Formula & Symmetry & Functional & Mean Hubbard parameter U for the p states of the most electronegative anion (ACBN0) [eV] \\
\hline
CdO2Sr & Cmmm & PBE with ACBN0's U's & 7.6 \\
Tl$_{2}$BaCu$_{2}$Se$_{5}$ & P222$_{1}$ & PBEsol with ACBN0's U's & 2.2 \\
CaTiO3 & R-3c & PBE with ACBN0's U's & 8.6 \\